First-principles data

At the MACE-MPA-0 (machine-learned potential) level, MgDy in Pm-3m (remark: without LO-TO splitting) shows a top zone-centre optical mode of 204 cm⁻¹.